Calculated properties

1. Ba2MgPd4Sb3 in P-4m2, neutral Pd vacancy (site 1 of 3), 40-atom cell, from the pure elements: vdW-DF2 (remark: doubtful: it includes the strain energy of another functional's geometry) formation energy 0.5 eV
2. MgS in F-43m, neutral Li interstitial, 54-atom cell, Mg-rich: AM05 (remark: doubtful: it includes the strain energy of another functional's geometry) formation energy 0.7 eV